Relaxed structures from a DFT study of a Si vacancy near the interface of SiO2 on Si(001) (model 3)

They can include metastable forms and reference structures, such as a clean host or a free molecule. Learned potentials proposed many of the starting structures, and made any amorphous part.

A periodic cell (H6O69Si132), relaxed in r2SCAN:
207
Lattice="10.8886 0 0 0 10.8886 0 0.5359 0.1607 30.0152" pbc="T T T"
O 8.319 2.675 0.247
O 2.807 8.165 0.154
Si 4.374 4.095 0.624
Si 1.652 7.075 0.614
Si 3.923 9.291 0.628
Si 1.268 1.268 0.715
Si 9.131 9.076 0.735
Si 7.236 1.542 0.772
Si 9.43 3.747 0.836
Si 7.441 7.353 0.768
Si 2.804 5.385 1.861
Si 5.566 8.181 1.948
Si 5.654 2.749 2.046
Si 8.312 5.49 1.968
Si 0.078 8.18 1.97
Si 2.809 10.892 1.969
Si 8.285 10.816 2.094
Si 10.922 2.592 2.188
Si 4.213 1.355 3.327
Si 1.478 4.057 3.336
Si 4.211 6.73 3.272
Si 6.969 4.131 3.399
Si 9.703 6.759 3.38
Si 1.444 9.535 3.354
Si 6.833 9.534 3.415
Si 9.619 1.231 3.523
Si 2.839 8.118 4.646
Si 2.844 2.7 4.702
Si 0.148 5.401 4.747
Si 5.544 5.429 4.732
Si 8.268 8.131 4.701
Si 8.278 2.7 4.764
Si 0.132 10.812 4.827
Si 5.519 10.896 4.769
Si 1.493 1.338 6.108
Si 6.905 1.351 6.122
Si 4.199 4.046 6.091
Si 9.667 4.038 6.107
Si 1.506 6.779 6.079
Si 6.913 6.785 6.09
Si 4.165 9.479 6.073
Si 9.622 9.457 6.123
Si 8.274 5.396 7.435
Si 5.547 2.691 7.476
Si 11.016 2.681 7.481
Si 2.85 5.416 7.453
Si 5.548 8.146 7.453
Si 11.003 8.104 7.457
Si 2.828 10.838 7.456
Si 8.275 10.853 7.468
Si 4.199 1.299 8.817
Si 9.641 1.319 8.844
Si 1.5 4.047 8.822
Si 6.921 4.047 8.825
Si 9.633 6.742 8.801
Si 4.208 6.769 8.833
Si 1.465 9.478 8.822
Si 6.907 9.499 8.834
Si 2.877 2.681 10.174
Si 8.257 2.678 10.202
Si 5.581 5.411 10.196
Si 10.992 5.389 10.153
Si 2.829 8.123 10.192
Si 8.264 8.094 10.158
Si 5.542 10.849 10.211
Si 11.007 10.834 10.194
Si 1.525 1.317 11.517
Si 9.635 4.052 11.53
Si 1.442 6.747 11.52
Si 9.612 9.451 11.509
Si 6.865 1.345 11.592
Si 4.239 4.035 11.561
Si 6.933 6.753 11.585
Si 4.209 9.457 11.581
Si 11.022 2.67 12.819
Si 2.822 5.376 12.846
Si 8.199 10.767 12.847
Si 8.33 5.42 12.947
Si 10.957 8.094 12.879
Si 2.87 10.856 12.922
Si 5.584 2.756 13.043
Si 5.543 8.066 12.972
Si 9.641 1.232 14.057
Si 1.465 4.029 14.214
Si 1.488 9.42 14.178
Si 9.691 6.741 14.349
Si 4.05 6.761 14.284
Si 6.9 9.45 14.327
Si 4.277 1.278 14.371
Si 7.1 4.043 14.406
O 4.714 5.721 15.387
Si 11.008 10.818 15.402
Si 2.557 2.389 15.534
Si 8.506 2.575 15.553
Si 2.668 8.049 15.628
Si 0.316 5.484 15.663
Si 8.357 8.174 15.684
Si 5.623 10.837 15.774
O 1.186 1.197 15.988
Si 6.052 5.244 16.179
Si 10.125 3.752 16.805
Si 4 9.501 16.875
Si 7.355 1.123 16.992
Si 9.533 9.763 16.964
O 2.446 2.73 17.175
Si 1.996 6.335 17.167
O 5.694 4.141 17.349
Si 7.052 7.079 17.342
Si 0.88 2.214 17.368
O 8.442 10.878 17.493
H 3.147 10.448 17.662
H 9.607 4.079 18.143
O 6.924 2.013 18.307
O 1.168 7.182 18.346
O 10.109 8.993 18.286
Si 5.423 8.456 18.365
O 0.451 1.216 18.556
Si 6.422 3.519 18.667
Si 10.726 7.681 19.05
O 7.641 4.503 19.129
O 9.66 6.451 19.11
O 6.033 9.787 19.155
Si 8.077 6.085 19.256
O 4.834 7.479 19.556
O 5.382 3.405 19.886
Si 10.9 1.264 20.133
O 9.299 1.153 20.404
O 4.717 0.896 20.462
O 11.132 8.174 20.54
O 0.525 2.694 20.65
Si 5.639 10.465 20.579
O 7.734 6.495 20.801
O 0.691 10.847 20.817
Si 4.63 2.443 20.945
O 3.091 2.877 21.01
Si 4.559 7.749 21.133
O 1.568 5.031 21.333
O 7.003 10.922 21.297
O 4.832 9.328 21.424
Si 10.931 9.49 21.444
Si 8.565 0.245 21.549
Si 1.664 3.41 21.546
O 3.035 7.325 21.459
O 9.326 9.707 21.584
O 5.517 6.849 22.07
Si 7.003 6.236 22.222
Si 2.31 6.129 22.265
O 5.324 2.606 22.402
O 6.971 4.654 22.595
O 0.721 9.261 22.883
O 8.75 0.941 22.989
O 1.341 2.956 23.057
O 3.436 5.273 23.057
Si 6.186 3.505 23.434
O 1.331 6.75 23.381
O 7.711 7.024 23.443
H 1.812 3.346 23.801
Si 0.665 8.087 23.988
O 7.153 2.53 24.286
O 10.045 7.72 24.344
Si 8.068 1.202 24.424
O 5.248 4.231 24.54
Si 3.89 5.092 24.588
Si 8.594 7.228 24.776
O 7.186 10.792 24.885
O 2.688 4.229 25.268
O 4.099 6.522 25.302
O 1.405 8.593 25.312
O 9.276 1.475 25.464
O 8.693 5.807 25.565
O 7.991 8.388 25.74
O 5.46 8.799 25.684
Si 6.886 9.561 25.911
H 2.865 10.579 25.906
O 0.742 2.671 26.128
Si 4.578 7.624 26.393
Si 2.184 9.407 26.467
Si 10.139 2.211 26.607
Si 2.013 3.561 26.578
O 9.36 3.585 26.999
Si 8.964 5.161 27.025
O 3.291 8.354 27.056
O 3.115 2.617 27.282
O 5.292 4.139 27.395
O 6.899 10.195 27.406
O 5.446 6.814 27.507
O 1.613 4.757 27.577
O 1.131 9.916 27.592
O 5.347 1.433 27.74
O 10.175 6.008 27.721
O 10.336 1.124 27.803
O 7.61 5.307 27.885
Si 4.551 2.815 27.989
Si 6.021 5.42 28.102
Si 6.127 0.221 28.491
Si 0.576 5.496 28.567
Si 11.014 10.737 28.559
O 9.909 9.711 29.171
O 1.381 6.692 29.296
O 5.084 10.169 29.304
H 7.684 7.279 29.351
O 7.195 0.91 29.481
O 4.381 3.113 29.574
O 10.916 4.411 29.624
H 2.345 2.367 29.744
O 5.725 5.348 29.702
O 0.908 0.352 29.878

A periodic cell (H6O69Si132, charge +2), relaxed in HSE06:
207
Lattice="10.8886 0 0 0 10.8886 0 0.5359 0.1607 30.0152" pbc="T T T"
O 2.815 8.158 0.189
O 8.315 2.679 0.283
Si 4.391 4.094 0.636
Si 1.663 7.066 0.632
Si 1.277 1.256 0.731
Si 3.929 9.284 0.651
Si 7.24 1.54 0.793
Si 7.453 7.35 0.796
Si 9.143 9.076 0.753
Si 9.433 3.744 0.857
Si 2.821 5.385 1.876
Si 8.316 5.487 1.991
Si 0.083 8.173 1.984
Si 5.574 8.175 1.966
Si 2.809 10.88 1.99
Si 5.656 2.743 2.064
Si 8.291 10.813 2.109
Si 0.039 2.582 2.198
Si 4.211 1.351 3.337
Si 1.482 4.054 3.336
Si 4.215 6.729 3.286
Si 6.967 4.13 3.411
Si 9.706 6.758 3.392
Si 1.442 9.529 3.367
Si 6.835 9.533 3.423
Si 9.62 1.23 3.534
Si 2.838 8.115 4.65
Si 2.84 2.698 4.702
Si 0.151 5.396 4.745
Si 5.542 5.427 4.74
Si 8.266 8.13 4.7
Si 8.275 2.699 4.766
Si 0.13 10.809 4.832
Si 5.517 10.894 4.771
Si 1.488 1.339 6.104
Si 6.9 1.351 6.117
Si 4.191 4.044 6.089
Si 9.663 4.039 6.101
Si 1.504 6.776 6.074
Si 6.91 6.787 6.088
Si 4.16 9.48 6.069
Si 9.614 9.456 6.12
Si 2.844 5.415 7.447
Si 8.268 5.396 7.424
Si 5.541 8.148 7.444
Si 10.996 8.099 7.441
Si 2.822 10.839 7.446
Si 5.537 2.688 7.465
Si 11.007 2.682 7.471
Si 8.265 10.854 7.457
Si 4.19 1.298 8.806
Si 9.625 1.324 8.826
Si 1.486 4.049 8.808
Si 6.907 4.048 8.804
Si 9.623 6.746 8.784
Si 4.201 6.773 8.82
Si 1.454 9.477 8.798
Si 6.892 9.506 8.82
Si 2.865 2.685 10.15
Si 10.975 5.391 10.134
Si 8.252 8.101 10.132
Si 8.232 2.676 10.178
Si 5.573 5.412 10.176
Si 2.82 8.131 10.168
Si 10.99 10.829 10.16
Si 5.529 10.851 10.201
Si 1.505 1.309 11.471
Si 4.228 4.037 11.532
Si 9.604 4.058 11.495
Si 1.435 6.751 11.485
Si 9.585 9.467 11.48
Si 6.846 1.352 11.578
Si 6.924 6.764 11.557
Si 4.194 9.453 11.565
Si 10.975 2.646 12.749
Si 2.811 5.385 12.813
Si 10.941 8.098 12.825
Si 8.175 10.772 12.832
Si 8.288 5.407 12.922
Si 2.87 10.885 12.887
Si 5.556 2.764 13.02
Si 5.542 8.067 12.952
Si 9.602 1.259 14.036
Si 1.458 3.978 14.104
Si 1.403 9.499 14.105
Si 4.068 6.734 14.254
Si 9.62 6.81 14.286
Si 6.871 9.462 14.312
Si 4.246 1.302 14.36
Si 7.021 4.085 14.399
Si 10.959 10.865 15.402
Si 2.504 2.393 15.516
Si 8.425 2.589 15.513
Si 11.007 5.298 15.489
O 4.609 5.798 15.511
Si 2.822 8.269 15.474
Si 8.307 8.196 15.693
Si 5.605 10.869 15.749
O 1.167 1.212 16.004
Si 5.998 5.276 16.208
Si 1.422 6.838 16.599
Si 10.026 3.688 16.835
Si 9.478 9.802 16.945
Si 7.309 1.151 16.983
Si 4.036 9.586 16.95
O 2.369 2.838 17.129
Si 0.849 2.227 17.38
O 5.65 4.178 17.374
Si 7.038 7.085 17.366
O 8.401 10.913 17.467
H 3.097 10.493 17.671
H 9.558 4.155 18.142
O 1.048 7.208 18.104
O 10.068 9.018 18.247
O 6.898 2.051 18.278
Si 5.433 8.463 18.413
O 0.452 1.247 18.574
Si 6.393 3.543 18.683
Si 10.673 7.721 19.018
O 7.629 4.519 19.111
O 9.651 6.473 19.096
O 6.038 9.792 19.17
Si 8.065 6.091 19.289
O 4.801 7.486 19.559
O 5.369 3.408 19.898
Si 10.928 1.275 20.174
O 9.335 1.145 20.447
O 11.244 8.206 20.428
O 4.769 0.895 20.479
Si 5.669 10.456 20.618
O 0.554 2.707 20.663
O 7.763 6.483 20.826
O 0.75 10.853 20.801
Si 4.646 2.435 20.977
O 3.105 2.847 21.021
Si 4.564 7.74 21.161
O 7.058 10.863 21.3
O 1.61 5.017 21.366
O 4.844 9.318 21.431
Si 11.006 9.482 21.411
O 3.051 7.301 21.486
O 9.399 9.668 21.517
Si 8.614 0.196 21.575
Si 1.695 3.398 21.584
O 5.549 6.843 22.053
Si 2.341 6.108 22.32
Si 7.026 6.228 22.259
O 5.351 2.605 22.412
O 6.986 4.649 22.609
O 0.786 9.211 22.831
O 8.791 0.839 23.028
O 1.368 2.923 23.078
O 3.471 5.261 23.096
O 1.347 6.732 23.411
Si 6.217 3.49 23.455
O 7.727 7.022 23.463
H 1.816 3.298 23.842
Si 0.686 8.085 23.991
O 7.204 2.503 24.252
O 10.052 7.755 24.307
Si 8.096 1.168 24.45
O 5.276 4.197 24.561
Si 3.921 5.064 24.631
Si 8.623 7.242 24.794
O 7.189 10.787 24.923
O 2.711 4.206 25.292
O 4.139 6.495 25.327
O 1.411 8.628 25.297
O 9.3 1.466 25.477
O 8.751 5.825 25.573
O 5.481 8.777 25.717
O 8.014 8.396 25.751
Si 6.896 9.552 25.946
H 2.885 10.584 25.932
O 0.759 2.661 26.145
Si 4.588 7.608 26.42
Si 2.193 9.411 26.476
Si 10.155 2.207 26.622
Si 2.025 3.548 26.605
O 9.376 3.584 26.998
Si 8.986 5.161 27.033
O 3.286 8.337 27.046
O 3.126 2.611 27.314
O 5.308 4.128 27.42
O 6.901 10.185 27.437
O 5.436 6.801 27.547
O 1.615 4.743 27.597
O 1.132 9.906 27.596
O 10.347 1.119 27.816
O 5.354 1.427 27.777
O 10.187 5.997 27.751
O 7.618 5.314 27.866
Si 4.562 2.809 28.016
Si 6.036 5.41 28.118
Si 6.133 0.215 28.52
Si 0.587 5.484 28.59
Si 11.026 10.732 28.568
O 9.926 9.711 29.198
O 1.398 6.67 29.325
O 5.095 10.168 29.34
H 7.698 7.262 29.383
O 7.198 0.903 29.514
O 4.384 3.119 29.597
O 10.923 4.41 29.656
O 5.763 5.328 29.722
H 2.382 2.362 29.788
O 0.928 0.35 29.88

A periodic cell (H6O69Si132, charge +2), relaxed in HSE06:
207
Lattice="10.8886 0 0 0 10.8886 0 0.5359 0.1607 30.0152" pbc="T T T"
O 2.818 8.185 0.183
O 8.321 2.7 0.286
Si 4.412 4.11 0.64
Si 1.667 7.092 0.622
Si 3.937 9.309 0.638
Si 1.284 1.283 0.728
Si 7.25 1.557 0.793
Si 7.461 7.372 0.794
Si 9.152 9.096 0.754
Si 9.435 3.767 0.859
Si 2.83 5.408 1.864
Si 2.819 0.018 1.983
Si 8.32 5.51 1.994
Si 0.092 8.195 1.983
Si 5.579 8.2 1.958
Si 5.671 2.761 2.07
Si 8.303 10.833 2.11
Si 0.047 2.607 2.199
Si 4.22 1.375 3.335
Si 1.492 4.083 3.329
Si 4.221 6.753 3.276
Si 6.975 4.152 3.414
Si 9.713 6.782 3.39
Si 1.452 9.553 3.36
Si 6.841 9.556 3.418
Si 9.628 1.254 3.532
Si 2.847 8.139 4.644
Si 2.851 2.731 4.698
Si 0.161 5.422 4.743
Si 5.545 5.452 4.735
Si 8.272 8.154 4.697
Si 5.526 0.031 4.769
Si 8.284 2.722 4.767
Si 0.14 10.831 4.829
Si 1.498 1.37 6.089
Si 6.908 1.377 6.117
Si 4.196 4.079 6.093
Si 9.674 4.062 6.096
Si 1.511 6.803 6.071
Si 6.916 6.808 6.08
Si 4.168 9.505 6.061
Si 9.619 9.481 6.116
Si 8.277 5.42 7.416
Si 11.005 8.126 7.439
Si 5.547 8.171 7.432
Si 2.83 10.873 7.432
Si 5.55 2.722 7.464
Si 11.017 2.7 7.461
Si 2.842 5.447 7.457
Si 8.276 10.881 7.458
Si 4.19 1.334 8.793
Si 9.644 1.348 8.825
Si 1.484 4.064 8.808
Si 6.931 4.074 8.806
Si 4.199 6.819 8.818
Si 9.633 6.767 8.776
Si 1.451 9.529 8.783
Si 6.9 9.522 8.806
Si 10.961 5.39 10.138
Si 8.273 8.13 10.121
Si 2.857 2.698 10.154
Si 8.265 2.699 10.182
Si 5.572 5.444 10.152
Si 2.819 8.203 10.161
Si 5.547 10.886 10.172
Si 11 10.864 10.181
Si 1.407 6.816 11.427
Si 1.507 1.338 11.516
Si 6.881 1.353 11.549
Si 4.249 4.051 11.496
Si 9.617 4.06 11.549
Si 6.934 6.786 11.52
Si 9.592 9.493 11.49
Si 4.146 9.583 11.559
Si 2.789 5.411 12.721
Si 11.009 2.667 12.839
Si 10.928 8.102 12.835
Si 8.243 5.412 12.933
Si 5.605 8.2 12.856
Si 8.199 10.801 12.855
Si 2.873 0.091 12.999
Si 5.572 2.736 12.956
Si 3.965 6.989 13.915
Si 9.618 1.258 14.102
Si 1.498 4.086 14.121
Si 1.414 9.477 14.109
Si 9.547 6.826 14.278
Si 6.846 9.522 14.343
Si 4.228 1.5 14.441
Si 6.935 4.066 14.373
Si 10.94 5.322 15.449
Si 2.865 8.219 15.523
Si 10.92 10.749 15.466
Si 8.381 2.594 15.556
Si 3.114 3.278 15.643
Si 8.114 8.052 15.71
Si 5.565 10.952 15.761
O 4.074 4.63 15.883
O 1.097 0.876 16.202
Si 5.681 4.899 16.266
Si 1.396 6.788 16.588
Si 10.106 3.615 16.777
Si 9.387 9.625 16.89
Si 7.328 1.087 17.045
Si 4.035 9.62 16.96
O 2.413 2.867 17.086
Si 0.954 2.115 17.242
Si 6.768 6.87 17.324
O 5.866 3.805 17.447
O 8.38 10.79 17.412
H 3.038 10.462 17.67
H 9.728 4.108 18.107
O 1.035 7.15 18.096
O 10.041 8.939 18.214
Si 5.36 8.422 18.434
O 7.063 1.826 18.476
O 0.538 1.441 18.64
Si 6.568 3.329 18.824
O 9.572 6.436 19.005
Si 10.633 7.653 18.991
O 7.765 4.367 19.175
O 6.034 9.709 19.203
Si 8.02 5.978 19.252
O 4.679 7.476 19.574
O 5.51 3.301 20.013
Si 10.968 1.272 20.189
O 9.365 1.112 20.434
O 11.188 8.123 20.411
O 4.765 0.828 20.539
Si 5.683 10.397 20.65
O 0.756 10.777 20.716
O 7.711 6.428 20.773
O 0.551 2.622 20.895
Si 4.667 2.37 21.04
O 3.144 2.848 20.991
Si 4.522 7.706 21.189
O 7.079 10.827 21.301
Si 11.008 9.432 21.369
O 1.606 4.957 21.469
O 4.861 9.268 21.479
O 9.409 9.642 21.527
Si 8.638 0.177 21.564
O 3.015 7.279 21.55
Si 1.758 3.338 21.68
O 5.525 6.782 22.034
Si 7.006 6.178 22.226
Si 2.332 6.074 22.39
O 5.308 2.546 22.507
O 6.969 4.601 22.584
O 0.815 9.16 22.78
O 8.804 0.835 23.015
O 3.496 5.254 23.145
O 1.602 2.842 23.194
O 7.723 6.98 23.42
Si 6.221 3.466 23.481
O 1.346 6.7 23.49
H 2.035 3.286 23.928
Si 0.677 8.085 23.982
O 7.235 2.501 24.27
O 10.029 7.78 24.268
Si 8.127 1.164 24.442
O 5.324 4.213 24.599
Si 3.964 5.071 24.672
Si 8.612 7.233 24.752
O 7.217 10.788 24.923
O 2.764 4.211 25.347
O 4.17 6.511 25.349
O 1.371 8.669 25.291
O 9.337 1.465 25.465
O 8.766 5.824 25.544
O 7.986 8.372 25.719
O 5.469 8.814 25.743
Si 6.905 9.557 25.943
H 2.883 10.598 25.92
O 0.773 2.684 26.173
Si 4.586 7.635 26.439
Si 2.179 9.432 26.463
Si 10.164 2.221 26.62
Si 2.043 3.557 26.64
O 9.367 3.592 26.986
Si 8.989 5.172 27.009
O 3.262 8.348 27.037
O 3.13 2.61 27.358
O 5.3 4.154 27.433
O 6.931 10.195 27.436
O 1.635 4.761 27.623
O 5.427 6.834 27.579
O 1.134 9.935 27.596
O 10.193 6.004 27.731
O 10.341 1.142 27.824
O 5.385 1.449 27.77
O 7.618 5.344 27.84
Si 4.58 2.821 28.028
Si 6.041 5.436 28.12
Si 6.156 0.228 28.511
Si 0.586 5.507 28.588
Si 11.03 10.757 28.568
O 9.934 9.733 29.202
O 1.385 6.703 29.324
O 5.106 10.186 29.327
H 7.713 7.279 29.381
O 7.211 0.912 29.519
O 4.418 3.119 29.614
O 10.919 4.441 29.66
O 5.79 5.34 29.729
H 2.389 2.397 29.793
O 0.934 0.379 29.879

A periodic cell (H6O69Si132, charge +1, net moment 1 μB), relaxed in HSE06:
207
Lattice="10.8886 0 0 0 10.8886 0 0.5359 0.1607 30.0152" pbc="T T T"
O 2.814 8.155 0.189
O 8.313 2.675 0.283
Si 4.386 4.095 0.638
Si 1.662 7.064 0.637
Si 1.276 1.253 0.733
Si 3.928 9.281 0.654
Si 7.237 1.537 0.795
Si 7.453 7.348 0.801
Si 9.142 9.075 0.758
Si 9.43 3.741 0.861
Si 2.819 5.383 1.882
Si 8.315 5.484 1.995
Si 0.083 8.17 1.988
Si 5.573 8.173 1.97
Si 2.807 10.876 1.993
Si 5.653 2.741 2.064
Si 8.289 10.811 2.112
Si 10.927 2.579 2.2
Si 4.211 1.347 3.34
Si 1.482 4.049 3.342
Si 4.216 6.727 3.291
Si 6.966 4.126 3.414
Si 9.706 6.754 3.396
Si 1.443 9.525 3.372
Si 6.835 9.53 3.428
Si 9.621 1.227 3.537
Si 2.841 2.694 4.708
Si 5.544 5.424 4.745
Si 2.84 8.112 4.656
Si 8.268 8.127 4.706
Si 8.276 2.695 4.77
Si 0.152 5.393 4.751
Si 0.131 10.806 4.837
Si 5.518 10.892 4.776
Si 1.49 1.335 6.111
Si 6.903 1.347 6.122
Si 4.194 4.041 6.093
Si 9.665 4.034 6.107
Si 1.505 6.772 6.081
Si 6.913 6.782 6.094
Si 4.163 9.476 6.076
Si 9.617 9.452 6.126
Si 8.271 5.392 7.431
Si 11 8.097 7.449
Si 5.541 2.686 7.47
Si 11.011 2.678 7.478
Si 2.847 5.411 7.452
Si 5.545 8.143 7.451
Si 2.825 10.835 7.453
Si 8.269 10.85 7.463
Si 4.195 1.296 8.809
Si 9.631 1.317 8.834
Si 1.492 4.045 8.815
Si 6.912 4.045 8.812
Si 9.629 6.74 8.791
Si 4.203 6.768 8.826
Si 1.459 9.473 8.808
Si 6.9 9.5 8.826
Si 10.984 5.388 10.142
Si 8.258 8.095 10.139
Si 2.871 2.681 10.157
Si 8.242 2.673 10.185
Si 5.574 5.408 10.181
Si 2.823 8.123 10.177
Si 5.535 10.848 10.202
Si 10.997 10.827 10.171
Si 1.514 1.309 11.484
Si 4.23 4.034 11.542
Si 9.616 4.053 11.504
Si 1.439 6.746 11.503
Si 9.6 9.453 11.488
Si 6.853 1.346 11.581
Si 6.926 6.756 11.559
Si 4.2 9.455 11.565
Si 10.996 2.654 12.767
Si 2.817 5.377 12.83
Si 10.947 8.093 12.848
Si 8.187 10.764 12.828
Si 8.303 5.412 12.921
Si 5.544 8.067 12.945
Si 2.867 10.869 12.894
Si 5.565 2.758 13.025
Si 9.622 1.242 14.029
Si 1.449 3.999 14.147
Si 1.443 9.464 14.132
Si 4.067 6.754 14.257
Si 9.642 6.773 14.303
Si 6.883 9.453 14.306
Si 4.255 1.288 14.357
Si 7.056 4.064 14.391
O 4.675 5.779 15.448
Si 10.98 10.842 15.39
Si 2.517 2.387 15.514
Si 8.459 2.574 15.507
Si 2.755 8.176 15.532
Si 11.073 5.38 15.551
Si 8.326 8.183 15.677
Si 5.615 10.852 15.745
O 1.173 1.202 15.992
Si 6.033 5.264 16.187
Si 10.06 3.708 16.798
Si 1.726 6.558 16.852
Si 4.033 9.544 16.905
Si 9.504 9.778 16.935
Si 7.333 1.134 16.967
O 2.393 2.795 17.137
Si 0.854 2.222 17.363
O 5.674 4.166 17.354
Si 7.051 7.081 17.354
O 8.421 10.892 17.458
H 3.135 10.47 17.657
H 9.562 4.112 18.117
O 1.114 7.18 18.228
O 10.092 8.997 18.239
O 6.916 2.035 18.267
Si 5.435 8.461 18.389
O 0.446 1.248 18.565
Si 6.413 3.53 18.66
Si 10.703 7.7 19.016
O 7.639 4.508 19.109
O 9.658 6.463 19.099
O 6.037 9.791 19.161
Si 8.078 6.083 19.27
O 4.82 7.488 19.557
O 5.385 3.398 19.878
Si 10.917 1.283 20.154
O 9.322 1.17 20.439
O 4.742 0.895 20.47
O 11.188 8.204 20.464
Si 5.658 10.464 20.596
O 0.552 2.71 20.657
O 7.757 6.473 20.812
O 0.721 10.859 20.8
Si 4.645 2.441 20.953
O 3.11 2.875 21.006
Si 4.573 7.748 21.148
O 7.034 10.904 21.289
O 1.599 5.029 21.359
O 4.849 9.325 21.428
Si 10.966 9.495 21.411
O 3.058 7.314 21.477
O 9.362 9.697 21.532
Si 8.591 0.23 21.562
Si 1.693 3.409 21.565
O 5.551 6.855 22.061
Si 7.027 6.231 22.243
Si 2.332 6.128 22.299
O 5.344 2.61 22.397
O 6.978 4.656 22.616
O 0.744 9.245 22.842
O 8.764 0.878 23.018
O 1.377 2.933 23.064
O 3.453 5.28 23.092
Si 6.199 3.496 23.446
O 1.337 6.758 23.39
O 7.745 7.02 23.449
H 1.824 3.323 23.821
Si 0.68 8.105 23.984
O 7.174 2.512 24.267
O 10.059 7.758 24.347
Si 8.077 1.183 24.444
O 5.252 4.2 24.552
Si 3.904 5.075 24.621
Si 8.619 7.242 24.789
O 7.182 10.792 24.919
O 2.694 4.218 25.288
O 4.128 6.499 25.331
O 1.431 8.643 25.282
O 9.283 1.476 25.474
O 8.738 5.826 25.576
O 7.996 8.394 25.743
O 5.467 8.785 25.719
Si 6.886 9.557 25.94
H 2.893 10.595 25.955
O 0.75 2.66 26.146
Si 4.581 7.611 26.421
Si 2.192 9.416 26.476
Si 10.145 2.208 26.619
Si 2.017 3.552 26.599
O 9.371 3.587 27.001
Si 8.981 5.164 27.034
O 3.28 8.338 27.054
O 3.123 2.618 27.305
O 5.309 4.128 27.419
O 6.894 10.189 27.433
O 5.433 6.803 27.544
O 1.608 4.742 27.598
O 1.12 9.904 27.588
O 10.336 1.115 27.809
O 5.346 1.427 27.779
O 10.183 5.999 27.751
O 7.615 5.317 27.871
Si 4.557 2.813 28.014
Si 6.032 5.412 28.119
Si 6.129 0.215 28.521
Si 0.581 5.483 28.593
Si 11.019 10.732 28.565
O 9.923 9.712 29.2
O 1.395 6.667 29.328
O 5.093 10.165 29.341
H 7.7 7.262 29.387
O 7.195 0.903 29.511
O 4.376 3.125 29.593
O 10.916 4.408 29.655
O 5.756 5.33 29.721
H 2.385 2.359 29.792
O 0.929 0.355 29.869
